Q: What does r2SCAN + spin-orbit coupling give for TiVO3 (R3c)?
A: The magnetic anisotropy energy density is 0.040 MJ/m³ and the magneto-crystalline anisotropy energy E_MCA is 0.013 meV per magnetic atom.

Task: estimate the HSE06 + spin-orbit coupling result for hole carriers in Cd5Te4S (R3m).
Answer: maximum PF/τ at 300 K 3.0 ×10¹⁰ W/(m K² s), maximum PF/τ at 600 K 9.4 ×10¹⁰ W/(m K² s) and maximum PF/τ at 900 K 18 ×10¹⁰ W/(m K² s)